Within PBE+D3(BJ), AsCd2Cl (space group P3m1) is found to have a formation energy per atom of -0.35 eV atom⁻¹.
Within PBEsol, MoS4Ti (space group P-6m2) (remark: doubtful: it includes the strain energy of another functional's geometry) is found to have a formation energy per atom of -1.09 eV atom⁻¹.
Within PBE, Co3Ge2PdSi2 (space group Pm) is found to have a formation energy per atom of -0.38 eV atom⁻¹.
ordered InP0.6Sb0.4 (space group R3m) was studied in PET-MAD-S 1.6+D3(BJ) (machine-learned potential), where its formation energy per atom equals -0.25 eV atom⁻¹.
Within AM05, ordered WGe0.5Si1.5 (space group Cm) (remark: doubtful: it includes the strain energy of another functional's geometry) is found to have a formation energy per atom of -0.36 eV atom⁻¹.
K2CoMnF8 (space group P21/c) was studied in PBE+U, where its formation energy per atom equals -2.77 eV atom⁻¹.
Within PBE, Ba2O9SrZr3 (space group P4/mmm) is found to have a formation energy per atom of -3.29 eV atom⁻¹.
ordered Hf0.5Zr0.5N (space group C2/m) (C2/m order) was studied in LAK (remark: doubtful: it includes the strain energy of another functional's geometry), where its formation energy per atom equals -1.82 eV atom⁻¹.
Ge3Si5 (space group Cmm2) was studied in PBEsol, where its formation energy per atom equals 0.01 eV atom⁻¹.
HgMnSSe (space group R3m) was studied in PBEsol, where its formation energy per atom equals -0.38 eV atom⁻¹.
ordered Mg0.375Zn0.625Te (space group Pmm2) (Pmm2 order with 25% unlike pairs) was studied in PET-MAD-S 1.6 (machine-learned potential), where its formation energy per atom equals -0.77 eV atom⁻¹.
Within PBE, Al3C2Co4 (space group P4/mmm) is found to have a formation energy per atom of -0.01 eV atom⁻¹.